Calculated properties

HSE06 on r2SCAN+rVV10 geometries gives rock salt ZnO with Mg on 58.3% of the cation sites (stress-free, one quasi-random Mg28Zn20O48 cell) (remark: not checked against measurements) a valence band edge relative to the wurtzite VBM, with levels aligned at the anions of 0.51 eV and a CBO with respect to the wurtzite phase (anion-aligned, positive if higher than in wurtzite) of 0.93 eV. HSE06-D3(BJ)//r2SCAN+rVV10 predicts that the reaction O-H* + HfCp2Me2 → O-Hf(C5H5)2Me* + CH4 (HfCp2Me2 = bis(cyclopentadienyl)dimethylhafnium) at a full inhibitor layer of aniline (bound by aniline + OH* → C6H6N* + H2O; 4.2 per nm²), less one molecule per cell, on amorphous HfO₂ film surface with an areal OH density of 6.7/nm² (1.19 nm² supercell) (remark: not checked against measurements; a surface atom is drawn up, over an unknown barrier; one patch of a glass that a learned potential made) has a reaction energy to the adsorbed products, relative to the separated reactants of -0.47 eV and a reaction energy from the separated reactants to the separated products of -0.59 eV. B2GP-PLYP-D3(BJ)//ωB97X-D3(BJ) predicts that the gas-phase dissociative electron attachment e⁻ + Ni(CO)3(SMe2) → Ni(CO)2(SMe2)⁻ + CO (remark: not checked against measurements; the double hybrid and the other functionals disagree; spin-contaminated) has a 0 K thermochemical limit for the reaction of 3.16 eV. ωB97M-V//ωB97X-D3(BJ) gives the gas-phase ion-pair formation e⁻ + PhPO3H2 → C6H6O3P⁺ (SMILES [O]P(=O)(O)c1ccccc1) + H⁻ + e⁻ (parent molecule: phenylphosphonic acid) (remark: not checked against measurements; a ground state's spin is unsure) a 0 K thermochemical limit for the reaction of 13.60 eV. PBE0-D3(BJ)//ωB97X-D3(BJ) gives the gas-phase dissociative electron attachment e⁻ + InCl(OiPr) → InCl + OiPr⁻ (remark: not checked against measurements) a 0 K thermochemical limit for the reaction of -0.53 eV. HSE06 predicts that interstitial Zr in diamond cubic Si [Fd-3m] (in its lowest form at each charge) (remark: the spin is unsure) has a relaxation volume of the defect with charge +2, electron chemical potential at the VBM of 17.9 Å³, a ΔV_rel (q = +2, E_F = E_C) of 12.2 Å³, a biaxial strain coefficient of the formation energy ((001) plane, tensile strain positive) in charge state +2, Fermi energy at the valence-band maximum of -137 meV/%, a lowest slope of formation energy vs. tensile strain among defect orientations, uniaxial stress along [110], charge +2, Fermi level at the valence band maximum of -70 meV/% and a strain coefficient of the formation energy (tension positive) for uniaxial loading along [110] with free lateral relaxation, most positive over orientations, charge +2, Fermi level at E_V of -59 meV/%. rev-vdW-DF2 gives the surface reaction CH₃C(O)NC_ads → CH₂C(O)NC_ads + H_ads on single-crystal Ru(10-15) (remark: this method missed its lab check) an E_a from the adsorbed reactant of 0.44 eV. scalar-relativistic PBE0 predicts that a pair of neutral C and Ba atoms in vacuum (lowest-energy electronic solution found, head-on encounter, energy as E_CM) (remark: not checked against measurements) has an internuclear separation at closest approach for E = 1000 eV of 0.4398 Å and an internuclear separation at closest approach for E = 3000 eV of 0.2794 Å. r2SCAN-D4//ωB97X-D3(BJ) predicts that the gas-phase dissociative electron attachment e⁻ + Me-amd → CH3NCNCH3 + CH3⁻ (parent molecule: the neutral radical of the N,N'-dimethylacetamidinato ligand) (remark: not checked against measurements) has a 0 K thermochemical limit for the reaction of 1.19 eV. r2SCAN gives C_Ga at the Ga core of the 30° Shockley partial dislocation in GaAs [F-43m] (Burgers vector 1/6⟨112⟩, line along ⟨110⟩, glide plane (111), core structure: glide set, with its core atoms paired along the line, one defect per 16.0 Å of line) (remark: this method missed its lab check in Si) a defect–dislocation binding energy for q = 0, positive for attraction of 1.45 eV. B2GP-PLYP-D3(BJ)//ωB97X-D3(BJ) predicts that the gas-phase dissociative electron attachment e⁻ + Nb(NtBu)(NEt2)3 → Nb(NEt2)3 + NtBu⁻ (remark: not checked against measurements) has a 0 K thermochemical limit for the reaction of 5.89 eV. harmonic transition-state theory on r2SCAN+rVV10//rev-vdW-DF2 gives *SiCl₂I₂ → *SiCl₂I + *I on the Ni/Si-terminated NiSi(111) facet (remark: the same calculation in rev-vdW-DF2 missed its lab check on barriers) a log10(k_f/s⁻¹) at 200 °C of 10.7, a log10(k_f/s⁻¹) at 300 °C of 11.1, a log10(k_f/s⁻¹) at 400 °C of 11.4, a log10 k_b (s⁻¹ per site, unit coverages) at 300 °C of -6.0 and a log10 of the reaction probability per gas-surface collision at 300 °C of -0.4. r2SCAN+rVV10 predicts that Y-substituted Al₀.₇₅Sc₀.₂₅N in the rocksalt structure (Y cation-site fraction 8.33%) (fully relaxed, single Al₃₂Sc₁₂Y₄N₄₈ SQS) has an effective number of nearest neighbors of Al of 5.7, an average bond length of Al of 2.076 Å, an effective number of nearest neighbors of Sc of 5.8, an average bond length of Sc of 2.174 Å, an effective number of nearest neighbors of Y of 5.9 and an average bond length of Y of 2.257 Å. RPBE predicts that Cu substituting for Si at the coincidence interface of tetragonal MoSi₂(110) with Ti-terminated TiN(111) (solute coverage 1 atom per 0.71 nm², 4:9 coincidence cell, 0.1° rotation, TiN strained 0.9% and 0.6%) (remark: the same calculation in r2SCAN missed its lab check; an idealized interface, with no sites tried inside the TiN; the conductor would break within itself first) has a Rice-Wang change in cleavage work per impurity atom (negative when embrittling), impurity left on the TiN side of the cleaved interface of 0.08 eV. LAK gives interstitial C in a heterostructure of monoclinic HfO₂(010) between TiN(001) electrodes (at interface 1, 2.1 Å away from the last atomic plane of the electrode, 9.4×10¹³ cm⁻²) (remark: one site in one model; the defect moves or rebonds away from this site; includes another atom's leaving its site; includes a wider rearrangement of the stack; only its sign was checked against measurements) a change in electron barrier height, ΔΦ_B,n (positive = higher EWF) of 0.95 eV. HSE06 predicts that interstitial H near the Si₀.₅Ge₀.₅/Si(001) heterointerface, Si₀.₅Ge₀.₅ coherent with the Si substrate (depth 1.4 Å in Si₀.₅Ge₀.₅ from interface 1, 1 Ge + 1 Si neighbours for q = +1, 1 Si for q = -1) (remark: one site in one model; this method missed its lab check) has an isotropic Ge-73 hyperfine coupling constant of the atom with the largest spin density, charge state 0 of -36.6 MHz. LAK on r2SCAN geometries predicts that an O atom (bonded to 1 Ga and 3 Zn; 2.98 Å from the defect) at an O vacancy holding one H (charge +1; as H on metal; the missing O was bonded to 3 Ga; nearest metals Ga at 1.7 Å, Ga at 2.0 Å, Ga at 2.7 Å, Zn at 3.2 Å and Zn at 3.2 Å) in non-crystalline Ga-Zn oxide of metal composition Ga:Zn = 1:1 (remark: such values missed their lab check; a learned potential made the glass) has a NQCC C_Q for ¹⁷O of 2.30 MHz. PBEsol gives Sb_3 adsorbed on NH-for-N substituted TiN(111) (the next N layer fully replaced by NH) (most stable configuration found, no reaction with the surface) (remark: the same calculation in r2SCAN+rVV10 missed its lab check; an idealized termination) a cluster binding energy per atom vs. separated adatoms on the surface (positive = bound) of 1.93 eV, a single-atom removal energy, referenced to an isolated adatom on the surface of 2.60 eV and a binding energy per atom relative to free atoms (positive = bound) of 2.29 eV. r2SCAN+rVV10 gives t-phase Hf₀.₅Zr₀.₅O₂ (space group P42/nmc) with 3.12 cation% Mg and 3.12 cation% W (fully relaxed, single Hf₁₅Zr₁₅MgWO₆₄ SQS) an effective number of nearest neighbors of Mg of 5.9, an average bond length of Mg of 2.134 Å, an effective number of nearest neighbors of Hf of 6.5, an average bond length of Hf of 2.132 Å, an effective number of nearest neighbors of Zr of 6.6 and an average bond length of Zr of 2.147 Å. r2SCAN-D4//ωB97X-D3(BJ) predicts that the gas-phase oxidative addition WCp2 + H2O → WHCp2(OH) (remark: the same calculation in ωB97M-V missed its lab check on activation energies; strong spin-orbit coupling is left out) has an activation enthalpy at 298 K relative to the separated reactants on the singlet surface of 6.5 kJ mol⁻¹. ωB97X-D3(BJ) predicts that gaseous 2-C4F6 (name: hexafluoro-2-butyne) has a C–F bond length of 1.337 Å, a shortest C–C bond length of 1.192 Å and a length of the longest carbon–carbon bond of 1.476 Å. r2SCAN with semicore states gives an O atom (bonded to 2 In, 1 Ga and 1 Zn at 1.96 to 2.48 Å) in amorphous In-Ga-Zn oxide (In:Ga:Zn = 2:3:1) (defect-free, quenched sample 2) (remark: such values missed their lab check; a learned potential made the glass) a NQCC C_Q for ¹⁷O of 3.64 MHz. rev-vdW-DF2 predicts that AlH(CH₃)I* → AlHI* + CH₃* on Al/Sc-terminated Al₃Sc(111) (remark: this method missed its lab check) has an E_a from the adsorbed reactant of 0.82 eV and an E_TS − E(gas-phase reactant) of -1.11 eV. HSE06 gives a pristine In–O bond near the a-Al₂O₃/bixbyite In₂O₃(001) interface (0.6 Å into the bixbyite In2O3 from interface 2, total charge 0, reaction: In-O + H2O → In-OH + H-O) (remark: one path at one site in one model; not checked against measurements) a reverse barrier of 0.27 eV. r2SCAN predicts that heavily niobium-doped ZnO (P63mc, 2.78% of the zinc replaced, 1.2×10²¹ dopant atoms/cm³) (periodic array of neutral dopants, at the undoped r2SCAN lattice, site symmetry m, no spin-orbit coupling) (remark: the same calculation in HSE06 missed its lab check; another form is close in energy, and other methods may prefer it; dopant states pin the Fermi level, so the carrier count is an estimate) has a conductivity effective mass along c (pristine host, rigid-band model, same electron density) of 0.490 m₀ and a free-carrier optical mass for light polarized perpendicular to c (rigid-band host, equal electron concentration) of 0.511 m₀. B2GP-PLYP-D3(BJ)//ωB97X-D3(BJ) predicts that the gas-phase electron-impact dissociative ionization SiF₂Cl₂ + e⁻ → Cl⁺ + SiF₂Cl + 2e⁻ (remark: not checked against measurements) has a 0 K thermochemical limit for the reaction of 17.73 eV. B2GP-PLYP-D3(BJ)//ωB97X-D3(BJ) predicts that the gas-phase ion-pair formation e⁻ + BMe2(NSi2H6) → BMe2⁺ + NSi2H6⁻ + e⁻ (remark: not checked against measurements) has a 0 K thermochemical limit for the reaction of 8.82 eV. transition-state theory on ωB97M-V//r2SCAN+rVV10 gives the reaction Ru(dmbd)(CO)3 → Ru(dmbd)(CO)2* + CO (neutral ligand's displacement; dmbd = 2,3-dimethylbutadiene) on β-Si₃N₄(0001) bearing 6.0 NH₂ groups and 6.0 NH groups per nm² (1.50 nm² surface cell) (remark: not checked against measurements) a log k (base 10, s⁻¹) referenced to the adsorbed state, T = 100 °C of -10.6, a log k (base 10, s⁻¹) referenced to the adsorbed state, T = 200 °C of -5.6, a log k (base 10, s⁻¹) referenced to the adsorbed state, T = 300 °C of -2.4 and a log k (base 10, s⁻¹) referenced to the adsorbed state, T = 400 °C of -0.2. rev-vdW-DF2 predicts that breakdown of Ir(CH₂CHCH₂)₂(CH₂CHCH) already adsorbed on iridium (211) into Ir(CH₂CHCH₂)₂* and CH₂CHCH* has a breaking Ir-C bond distance at the TS of 2.62 Å, an abs(ν_imag) at the TS, rigid slab of 202 cm⁻¹, a net charge on the adsorbate at the saddle point (Bader partitioning) of -0.44 e and a zero-point energy correction to the forward activation energy of -0.02 eV. r2SCAN+rVV10 on rescaled rev-vdW-DF2 geometries gives Al in place of one Ni atom 4.4 Å below the Ni-terminated δ-Ni2Si(100) surface (axes b < a < c) (remark: the same calculation in rev-vdW-DF2 missed its lab check on pure metals; the clean slab may be magnetic) an E_sub (Al from Al(s), Ni to FM Ni(s)) of 0.64 eV. a collision-limit estimate on ωB97M-V//PBE0-D3(BJ) predicts that the gas-phase reaction [Be(OH)2]2 → 2 Be(OH)2 (remark: not checked against measurements) has a log10 of the upper limit to the high-pressure-limit rate constant (s⁻¹) at 200 °C of -4.3, a log10 of the upper limit to the high-pressure-limit rate constant (s⁻¹) at 300 °C of -0.3 and a log10 of the upper limit to the high-pressure-limit rate constant (s⁻¹) at 400 °C of 2.6. ωB97X-D3(BJ) gives gaseous Sc(NCO)3⁺ (doublet, cation of: tris(isocyanato)scandium) a zero-point vibrational energy of 1.061 eV.